Calculated properties

When triclinic ZnBeB$_2$O$_5$ in P$\bar{1}$ is calculated with r2SCAN+rVV10, the magnetic moment per atom is 0.00 Bohr magnetons per atom.

We ran r²SCAN on orthorhombic calcium magnesium oxide CaMg$_9$O$_{10}$ in Cmmm and found that its magnetic moment per atom is 0.00 Bohr magnetons per atom.

We ran r2SCAN+U on orthorhombic cobalt tungsten chloride Co$_2$WCl$_7$ in Pmc2$_1$ and found that its magnetic moment per atom is 0.00 Bohr magnetons per atom.

When SrBiO2Br in I4mm is calculated with optB86b-vdW, the magnetic moment per atom is 0.00 Bohr magnetons per atom.